Within HSE06 ΔSCF on r2SCAN+rVV10 geometries, a Cl atom (in Cl3Hf; bonded to Hf) of the adsorbed product of the step O-H* + HfCl4 → O-HfCl3* + HCl on hydroxylated wurtzite ZnO(0001), with 5.6 bridging OH per nm² (coverage 0.92 per nm²) (remark: its lab check passed, but had no case like this; the slab has an unscreened polarization field; the slab's own field lowers the top's lines by roughly 0.2 eV against the substrate's; the product may have lower forms) is found to have an E<sub>B</sub>(Cl 2p3/2) (adsorbate-free surface E<sub>vac</sub> = 0, calibrated to one experimental line) of 201.82 eV.

Within rev-vdW-DF2, Ru substituting for one Ir atom at a depth of 0.6 Å in Si-terminated IrSi(011) (axes b < a < c) is found to have a perpendicular height of ruthenium measured from the outermost atoms of the clean surface of -0.53 Å, a displacement Δr of Ru from its nominal lattice site of 0.09 Å, a shortest Ru–Si distance of 2.36 Å, a shortest Ru–Ir distance of 2.82 Å, a Bader effective charge of Ru of -0.71 e and a maximal displacement magnitude among host atoms of 0.11 Å.

wurtzite Al<sub>0.75</sub>Sc<sub>0.25</sub>N with substitutional Hf (8.33% of cations) and substitutional C (8.33% of anions) (stress-free, one quasi-random Al32Sc12Hf4C4N44 cell) was studied in r²SCAN (remark: the same calculation in r2SCAN+rVV10 missed its lab check), where its ordinary component of the high-frequency dielectric tensor, E ⊥ c equals 5.27 and its electronic dielectric constant along [0001] equals 5.72.

Within r2SCAN+rVV10, ferroelectric orthorhombic (Pca2_1) HfO<sub>2</sub> with 3.12% uncompensated oxygen vacancies (per O site) ((001) film at -2% biaxial strain, Hf32O62 cell) is found to have a mean q<sub>B</sub>(Hf) of 2.64 e and a mean q<sub>B</sub>(O) of -1.36 e.

Within r2SCAN on HSE06 geometries, the O self-interstitial complexed with a Hf dopant on an In site in indium gallium zinc oxide InGaZnO<sub>4</sub> in P2/m, no. 10 (Ga and Zn ordered in rows, charge 0, spin 1/2, on the In site with 6 O at a mean 2.19 Å, about Cs symmetry, nucleus: In with 6 O at 2.08 to 2.31 Å, 2.08 Å from the atom with the most spin, mean of 2 alike) (remark: this charge is never the stable one) is found to have a C<sub>Q</sub>(¹¹⁵In) of 231 MHz and a site spin magnetisation (Voronoi-cell integration) of -0.004 electrons.

The reaction Bi (second layer) + Ge (top layer) → Bi (top layer) + Ge (second layer) (direct exchange between the top two layers; the two bonded atoms swap places directly, with no adatom or vacancy to help) on clean Si(001)-(2×1) with its surface layer replaced by Ge (2.36 nm² cell) was studied in transition-state theory on rev-vdW-DF2//r2SCAN+rVV10 (remark: not checked against measurements), where its log10 of the rate coefficient for crossing the barrier, in s⁻¹, at 400 °C equals 9.1, its log10 of the rate coefficient for crossing the barrier, in s⁻¹, at 600 °C equals 10.0, its log10 of the rate coefficient for crossing the barrier, in s⁻¹, at 800 °C equals 10.6 and its log10 of the rate coefficient for crossing the barrier, in s⁻¹, at 1000 °C equals 11.0.

Within r2SCAN+rVV10, the reaction PH2C(CH3)3(g) → PHC(CH3)3* + H* (dissociative adsorption) at the two atoms of one dimer (bare Ge and bare Ge) on Ge(001)-(2×1) with all other surface sites capped by H (2.56 nm² cell) (remark: this method missed its lab check on barriers) is found to have a barrier height referenced to the adsorbed state of 0.81 eV, a transition state energy with respect to the isolated reactants of -0.69 eV and a ΔE‡_rev of 1.23 eV.

I-substituted Al<sub>3</sub>Ta(110) (Al-terminated, one Al → I, site depth 5.3 Å) was studied in r2SCAN+rVV10 on rescaled rev-vdW-DF2 geometries (remark: the same calculation in rev-vdW-DF2 missed its lab check on pure metals), where its formation energy of substitutional I on the Al site relative to HI(g) − 1/2 H<sub>2</sub>(g) and Al(s) equals 4.46 eV.

One impact of a neutral 25 eV He atom on bare W(100) slab (incident along the normal, on a line that passes 0.19 Å from W 1.5 Å below the top and 0.21 Å from W 4.7 Å below the top, slab at 0 K, depths below the host's highest atom, negative above it) was studied in r2SCAN molecular dynamics (remark: one trajectory, not a mean), where its potential energy change at 66 fs equals 1.47 eV.

Within GGA-PBEsol, the band of the Al-O stretch of OH bonded to two Al (one mode per cell) at the reacting site after the step O-H* + MoF6 → O-MoF5* + HF on hydroxyl-terminated α-Al<sub>2</sub>O<sub>3</sub>(0001) (15.3 μ-OH/nm²) (1.4 nm² cell) (remark: not checked against measurements; the product may have lower forms; less sure, as it couples to atoms that were held) is found to have an infrared intensity per cell for polarization perpendicular to the surface of 0.7 km/mol.

The etch step (*O)2SiF2 + CH2F2(g) → (*O)SiF3 + *OCH2F (CH2F2 breaking the Si-O back bond; once the site has reacted with 1 HF) on α-cristobalite SiO<sub>2</sub> cut along the (101) plane and hydroxylated to 4.9 Q³ Si–OH groups per nm² (1.63 nm² cell) was studied in r2SCAN+rVV10 (remark: charges from the smooth valence density), where its AIM atomic charge of the reacting Si at the TS geometry equals 3.29 e, its AIM atomic charge of the reacting O at the TS geometry equals -1.55 e, its AIM atomic charge of the reacting C at the TS geometry equals 0.78 e and its AIM atomic charge of the reacting F at the TS geometry equals -0.80 e.

Within ωB97M-V//ωB97X-D3(BJ), the reaction SbH<sub>2</sub>Br(g) + e⁻ → SbHBr(g) + H⁻(g) (remark: not checked against measurements) is found to have a thermochemical threshold at 0 K of 1.90 eV.

gaseous Hf(MeCp)Me(OMe) (name: methoxo(methyl)(methylcyclopentadienyl)hafnium) was studied in ωB97M-V//ωB97X-D3(BJ) (remark: not checked against measurements; more diffuse functions might bind the anion more), where its electron affinity E(optimized neutral) − E(optimized anion) equals 0.11 eV and its anion vertical electron detachment energy (VEDE) equals 0.14 eV.

Within a mean-field microkinetic model on optB88-vdW//rev-vdW-DF2 (worse than guessing on published processes), the thermal Ir ALD process (precursor: Ir(C2H4)2(C5H5), reactant: H<sub>2</sub>O<sub>2</sub>, substrate: Ir(111)) (doses: 10 Pa for 2 s then 100 Pa for 10 s, with 5 s purges) (remark: this model missed its lab check; the model has no sink for the precursor's carbon, so any that stays limits growth) is found to have a bottom of the ALD process temperature window, scan of 50–400 °C of 250 °C.

H interstitial defect in amorphous Ga<sub>2</sub>O<sub>3</sub> (180-atom sample no. 5) was studied in r2SCAN + transition-state theory (remark: a learned potential made the glass; the activation energy is too high, to judge by measurements), where its trap-limited defect diffusivity at 100 °C as log10(D in cm²/s), E<sub>F</sub> at the CBM, trapping in charge state -1 equals -19.7, its trap-limited defect diffusivity at 200 °C as log10(D in cm²/s), E<sub>F</sub> at the CBM, trapping in charge state -1 equals -15.8, its trap-limited defect diffusivity at 300 °C as log10(D in cm²/s), E<sub>F</sub> at the CBM, trapping in charge state -1 equals -13.3 and its trap-limited defect diffusivity at 400 °C as log10(D in cm²/s), E<sub>F</sub> at the CBM, trapping in charge state -1 equals -11.5.

Within ωB97X-D3(BJ), gaseous WF3(NH2)⁻ (doublet, anion of: amidotrifluorotungsten) is found to have a ZPE of 0.832 eV, a lowest harmonic vibrational frequency of 107 cm-1 and a largest harmonic wavenumber of 3661 cm-1.